Computed values

B3PN2 (Imm2) | GFN1-xTB (tight binding) (remark: doubtful) | hole effective mass (harmonic mean over directions) 0.474 m_0
cubic zinc sulphide, -3% uniaxial strain along [001] | DFT (PBEsol) | hole effective mass (harmonic mean over directions) 0.374 m_0 | strain-induced change in total energy 3.143 meV/atom | longitudinal stress in uniaxial tension (+) or compression (−) -1.627 GPa [experiment: unstrained ZnS (zincblende, F-43m): hole mass 0.59 m_e (300 K)]
GaF3 (R-3c) | DFT (PBEsol) (remark: doubtful) | hole effective mass (harmonic mean over directions) 5.125 m_0
CuAu-ordered Ga0.5Al0.5As, +1.6% uniaxial strain along [001], other dimensions held | AM05 | hole effective mass (harmonic mean over directions) 0.142 m_0 | strain-induced change in total energy 1.805 meV/atom | longitudinal stress in uniaxial tension (+) or compression (−) 1.685 GPa